Simulation summary

| formula | space group | system | functional | WGP ER (λ = 365 nm) [dB] | transmission of the wire grid at 365 nm [%] |
|---|---|---|---|---|---|
| PdSe₂ (palladium diselenide) | Pa3̄, No. 205 | - | Meep, on r2SCAN | 20.4 | 65 |
| W₂Re₂CN | P6̄m2, No. 187 | gap: HSE06, wavelength: 365, period: 100, width: 30, height: 150 | Meep, on PBEsol | 56.4 | 57 |